DFT results

crystal & space group & system & functional & remark & result \\
\hline
ThCr2Si2-type LaNi$_{2}$As$_{2}$ & - & (001)-plane biaxial strain: +1.5%, cell clamped out of plane & r2SCAN meta-GGA & - & mean nearest-neighbor separation 2.555 angstrom; smallest first-neighbour distance of nickel 2.374 angstrom; maximum first-shell bond length around nickel 2.374 angstrom \\
AlBN$_{2}$ & P$\bar{4}$m2, no. 115 & uniaxially strained by -4.5% along [100], zero transverse strain & r2SCAN meta-GGA & - & mean nearest-neighbor separation 1.675 angstrom; smallest first-neighbour distance of boron 1.591 angstrom; maximum first-shell bond length around boron 1.646 angstrom \\
Sr$_{2}$AuBiO$_{6}$ & C2/m, no. 12 & (010)-plane biaxial strain: +1.6%, cell clamped out of plane & r2SCAN meta-GGA & - & mean nearest-neighbor separation 2.111 angstrom; smallest first-neighbour distance of bismuth 2.049 angstrom; maximum first-shell bond length around bismuth 2.176 angstrom \\
Mn$_{2}$CoIn & F$\bar{4}$3m, no. 216 & (111)-plane biaxial strain: -1.5%, cell clamped out of plane & r2SCAN meta-GGA & not the ground state & mean nearest-neighbor separation 2.631 angstrom; smallest first-neighbour distance of indium 2.641 angstrom; maximum first-shell bond length around indium 2.657 angstrom \\
barium strontium cadmium phosphide BaSrCdP2 & Cmc21 & on the lattice of BaSrZnP2 & HSE06 hybrid DFT & - & mean nearest-neighbor separation 2.789 angstrom; ⟨d$_{NN}$⟩ (Cd site, 4-fold coordination) 2.664 angstrom \\
Rb$_{2}$MnGeS$_{4}$ & I$\bar{4}$2m, no. 121 & keeping the Rb$_{2}$MnSnS$_{4}$ lattice & HSE06 hybrid DFT & - & mean nearest-neighbor separation 2.555 angstrom; ⟨d$_{NN}$⟩ (Ge site, 4-fold coordination) 2.245 angstrom \\
PdTe$_{2}$ (palladium ditelluride) & P$\bar{3}$m1, no. 164 & uniaxially strained by +2% along [11$\bar{2}$0], zero transverse strain & r2SCAN meta-GGA & - & mean nearest-neighbor separation 2.729 angstrom; smallest first-neighbour distance of tellurium 2.729 angstrom; maximum first-shell bond length around tellurium 2.731 angstrom \\
In$_{2}$Al$_{2}$As$_{3}$Sb & R3m, no. 160 & uniaxially strained by +3% along [1$\bar{1}$00], zero transverse strain & r2SCAN meta-GGA & - & mean nearest-neighbor separation 2.561 angstrom; smallest first-neighbour distance of arsenic 2.460 angstrom; maximum first-shell bond length around arsenic 2.658 angstrom \\
TiW$_{2}$C$_{2}$ & Immm, no. 71 & keeping the TiV$_{2}$C$_{2}$ lattice & r2SCAN meta-GGA & - & mean nearest-neighbor separation 2.027 angstrom; ⟨d$_{NN}$⟩ (W site, 4-fold coordination) 2.068 angstrom \\
La$_{3}$LuLi$_{4}$O$_{4}$ & I4mm, no. 107 & keeping the La$_{3}$LuAg$_{4}$O$_{4}$ lattice & r2SCAN meta-GGA & - & mean nearest-neighbor separation 2.458 angstrom; ⟨d$_{NN}$⟩ (Li site, 5-fold coordination) 2.966 angstrom \\
TlSbF4 & C2 & +2% biaxial strain in the (001) plane, other dimensions held & HSE06 hybrid DFT & - & mean nearest-neighbor separation 2.109 angstrom; smallest first-neighbour distance of fluorine 1.941 angstrom; maximum first-shell bond length around fluorine 2.069 angstrom \\
In$_{5}$Al$_{2}$As$_{4}$P$_{3}$ & R3m, no. 160 & +2.25% shear, axes [1$\bar{1}$00] and [0001] & HSE06 hybrid DFT & - & mean nearest-neighbor separation 2.512 angstrom; smallest first-neighbour distance of phosphorus 2.362 angstrom; maximum first-shell bond length around phosphorus 2.569 angstrom \\
RbMgZnBO$_{3}$Br$_{2}$ & R3, no. 146 & keeping the KMgZnBO$_{3}$Br$_{2}$ lattice & HSE06 hybrid DFT & - & mean nearest-neighbor separation 1.956 angstrom; ⟨d$_{NN}$⟩ (Rb site, 6-fold coordination) 3.347 angstrom \\
Hf$_{4}$S$_{5}$Te$_{3}$ & P3m1, no. 156 & keeping the Ti$_{4}$S$_{5}$Te$_{3}$ lattice & r²SCAN+rVV10 & - & mean nearest-neighbor separation 2.611 angstrom; mean distance between the Hf site and its first-shell neighbors 2.595 angstrom \\
HfC$_{2}$ & P6/mmm, no. 191 & - & r2SCAN meta-GGA & - & mean nearest-neighbor separation 2.067 angstrom; lattice parameter along the a axis 3.239 angstrom; cell length c 3.195 angstrom; ⟨d$_{NN}$⟩ (C site, 3-fold coordination) 1.870 angstrom \\
Ga$_{6}$P$_{4}$AsSb & P3m1, no. 156 & keeping the In$_{6}$P$_{4}$AsSb lattice & r2SCAN meta-GGA & - & mean nearest-neighbor separation 2.578 angstrom; ⟨d$_{NN}$⟩ (Ga site, 4-fold coordination) 2.621 angstrom \\
Hf$_{2}$Ga & I4/mmm, no. 139 & keeping the Ti$_{2}$Ga lattice & r2SCAN meta-GGA & - & mean nearest-neighbor separation 2.712 angstrom; ⟨d$_{NN}$⟩ (Hf site, 14-fold coordination) 2.951 angstrom \\
InBiS2 & P2/c & on the lattice of AlBiS2 & r2SCAN meta-GGA & - & mean nearest-neighbor separation 2.536 angstrom; ⟨d$_{NN}$⟩ (In site, 6-fold coordination) 2.510 angstrom \\
In2Al4N3As3 & P3m1 & on the lattice of In2Al4N3P3 & r2SCAN meta-GGA & - & mean nearest-neighbor separation 2.106 angstrom; ⟨d$_{NN}$⟩ (As site, 4-fold coordination) 2.352 angstrom \\
CaAg2GeS4 & I222 & +1.5% uniaxial strain along [100], other dimensions held & HSE06 hybrid DFT & - & mean nearest-neighbor separation 2.378 angstrom; smallest first-neighbour distance of calcium 2.878 angstrom; maximum first-shell bond length around calcium 2.878 angstrom \\
Sr$_{4}$Zr$_{3}$PbO$_{12}$ & Im$\bar{3}$m, no. 229 & keeping the Ba$_{4}$Zr$_{3}$PbO$_{12}$ lattice & r2SCAN meta-GGA & - & mean nearest-neighbor separation 2.272 angstrom; ⟨d$_{NN}$⟩ (Sr site, 12-fold coordination) 2.986 angstrom \\
La$_{2}$Y$_{2}$PSbBi$_{2}$ & P2/m, no. 10 & (100)-plane biaxial strain: +2.4%, cell clamped out of plane & r2SCAN meta-GGA & - & mean nearest-neighbor separation 3.155 angstrom; smallest first-neighbour distance of lanthanum 3.092 angstrom; maximum first-shell bond length around lanthanum 3.313 angstrom \\
CsRbSn$_{2}$O$_{3}$ & C2, no. 5 & keeping the CsKSn$_{2}$O$_{3}$ lattice & r2SCAN meta-GGA & - & mean nearest-neighbor separation 2.345 angstrom; ⟨d$_{NN}$⟩ (Rb site, 6-fold coordination) 3.069 angstrom \\
2H-YCuO2 & P63/mmc & +1.2% shear strain between [11-20] and [1-100] & r2SCAN meta-GGA & - & mean nearest-neighbor separation 1.925 angstrom; smallest first-neighbour distance of yttrium 2.277 angstrom; maximum first-shell bond length around yttrium 2.288 angstrom \\
AuCuF$_{6}$ & R$\bar{3}$, no. 148 & - & r2SCAN meta-GGA & doubtful: two programs disagree under PBEsol & mean nearest-neighbor separation 1.950 angstrom \\
InTaO$_{4}$ (indium orthotantalate) & Cmmm, no. 65 & +1.5% shear, axes [010] and [100] & r2SCAN meta-GGA & - & mean nearest-neighbor separation 2.004 angstrom; smallest first-neighbour distance of indium 2.119 angstrom; maximum first-shell bond length around indium 2.224 angstrom \\
La2PtS & R-3m & on the lattice of La2PtSe & r2SCAN meta-GGA & - & mean nearest-neighbor separation 3.036 angstrom; ⟨d$_{NN}$⟩ (S site, 6-fold coordination) 3.125 angstrom \\
Na3ZnF6 & R3 & on the lattice of Na3HgF6 & r2SCAN meta-GGA & - & mean nearest-neighbor separation 2.084 angstrom; ⟨d$_{NN}$⟩ (Zn site, 6-fold coordination) 1.973 angstrom \\
Ca2CdSbBi & Cmc21 & on the lattice of Ca2MgSbBi & r2SCAN meta-GGA & - & mean nearest-neighbor separation 3.029 angstrom; ⟨d$_{NN}$⟩ (Cd site, 4-fold coordination) 2.930 angstrom \\
InGaAlP$_{3}$ & C222$_{1}$, no. 20 & keeping the InGaAlAs$_{3}$ lattice & r2SCAN meta-GGA & - & mean nearest-neighbor separation 2.488 angstrom; ⟨d$_{NN}$⟩ (P site, 4-fold coordination) 2.519 angstrom \\
HfTa$_{2}$WO$_{10}$ & P4, no. 75 & keeping the HfV$_{2}$WO$_{10}$ lattice & HSE06 hybrid DFT & - & mean nearest-neighbor separation 1.835 angstrom; ⟨d$_{NN}$⟩ (Ta site, 4-fold coordination) 1.844 angstrom \\
Al4PAs2Sb & R3m & +3% uniaxial strain along [0001], other dimensions held & r2SCAN meta-GGA & - & mean nearest-neighbor separation 2.485 angstrom; smallest first-neighbour distance of phosphorus 2.418 angstrom; maximum first-shell bond length around phosphorus 2.465 angstrom \\